Simulation summary

Task: estimate the PBE+D3(BJ) result for ordered GaTe0.5Se0.5 (space group R3m) (remark: without LO-TO splitting).
Answer: highest phonon wavenumber at q = 0 (without LO–TO splitting) 292 1/cm